Calculated properties

Task: estimate the r²SCAN+SOC result for monoclinic tantalum selenide (Ta2Se3) (P21/m) (ε_biax = +1.5% in the (100) plane).
Answer: density of states within about 0.2 eV of the Fermi level 0.386 states/eV per atom